Calculated properties

| Crystal | Space group | Case | Theory | Remark | Result |
|---|---|---|---|---|---|
| ordered Sn0.25Si0.75O2 | P-4, no. 81 | on the lattice of GeSi3O8 | DFT-PBE | - | mean distance to the nearest neighbour 1.656 Å; mean distance from the Sn site to its 4 nearest neighbours 1.934 Å |
| Ca2TiSiO6 | P4/mmm, no. 123 | -2.25% uniaxial strain along [001], other dimensions held | DFT-PBE | - | mean distance to the nearest neighbour 1.971 Å; shortest distance from Si to its first shell of neighbours 1.772 Å; longest distance from Si to its first shell of neighbours 1.863 Å |
| SbAsSeTe2 | - | ultrathin sheet | DFT-PBEsol | - | mean distance to the nearest neighbour 2.863 Å; height between the outermost atoms 6.790 Å; lattice constant a 4.031 Å; mean distance from the As site to its 6 nearest neighbours 2.818 Å |
| Mg2CdZnO4 | Pm, no. 6 | +1.6% biaxial strain in the (001) plane, other dimensions held | DFT-PBE | - | mean distance to the nearest neighbour 2.032 Å; shortest distance from Zn to its first shell of neighbours 2.004 Å; longest distance from Zn to its first shell of neighbours 2.065 Å |
| ordered Sn0.4Ge0.6Se | C2/m, no. 12 | +2% biaxial strain in the (001) plane, other dimensions held | DFT-PBEsol | - | mean distance to the nearest neighbour 2.801 Å; shortest distance from Sn to its first shell of neighbours 2.860 Å; longest distance from Sn to its first shell of neighbours 3.006 Å |
| V2O5 | C2/c, no. 15 | on the lattice of Nb2O5 | DFT-PBE | - | mean distance to the nearest neighbour 1.675 Å; mean distance from the V site to its 6 nearest neighbours 2.116 Å |
| HfZrN2Br2 | - | ultrathin sheet, +6% uniaxial strain in its plane, at right angles to a shortest lattice vector, other dimensions held | DFT (LDA) | - | mean distance to the nearest neighbour 2.334 Å; height between the outermost atoms 6.301 Å; shortest distance from Br to its first shell of neighbours 2.817 Å; longest distance from Br to its first shell of neighbours 3.189 Å |
| TiNb4Ru5 | P4/mmm, no. 123 | +5.4% shear strain between [001] and [100] | DFT-r2SCAN | - | mean distance to the nearest neighbour 2.657 Å; shortest distance from Ti to its first shell of neighbours 2.613 Å; longest distance from Ti to its first shell of neighbours 2.675 Å |
| ordered SnSe0.875Te0.125 | C2/m, no. 12 | on the lattice of Ge8Se7Te | DFT-r2SCAN | - | mean distance to the nearest neighbour 2.808 Å; mean distance from the Sn site to its 6 nearest neighbours 2.833 Å |
| MoWO6 | P4mm | +1.2% biaxial strain in the (110) plane | DFT-PBEsol | doubtful: the cells may differ in a second way, such as a distortion that only some of them made, so their differences needn't come from the stated change | mean distance to the nearest neighbour 1.815 Å; longest distance from Mo to its first shell of neighbours 1.931 Å |
| BiTeCl | P63mc, no. 186 | +4.5% biaxial strain in the (0001) plane, other dimensions held | PBE+D3(BJ) | - | mean distance to the nearest neighbour 3.028 Å; shortest distance from Cl to its first shell of neighbours 3.008 Å; longest distance from Cl to its first shell of neighbours 3.008 Å |
| AgCrSSe | R3m, no. 160 | on the lattice of NaCrSSe | DFT-PBE | - | mean distance to the nearest neighbour 2.588 Å; mean distance from the Ag site to its 6 nearest neighbours 2.904 Å |
| CoNi3Si8 | C2/m, no. 12 | +1.2% shear strain between [010] and [100] | DFT-PBE | - | mean distance to the nearest neighbour 2.323 Å; shortest distance from Ni to its first shell of neighbours 2.326 Å; longest distance from Ni to its first shell of neighbours 2.367 Å |
| LaCuO2 | R-3m | on the lattice of YCuO2 | DFT-PBE | - | mean distance to the nearest neighbour 1.903 Å; mean distance from the La site to its 6 nearest neighbours 2.325 Å |
| RbTlBi2O4 | C2, no. 5 | +2% uniaxial strain along [100], other dimensions held | DFT-PBE | - | mean distance to the nearest neighbour 2.277 Å; shortest distance from O to its first shell of neighbours 2.114 Å |
| ordered Ta0.5Nb0.5P | Cm, no. 8 | +1.6% biaxial strain in the (010) plane, other dimensions held | DFT-PBEsol | - | mean distance to the nearest neighbour 2.542 Å; shortest distance from Ta to its first shell of neighbours 2.537 Å; longest distance from Ta to its first shell of neighbours 2.551 Å |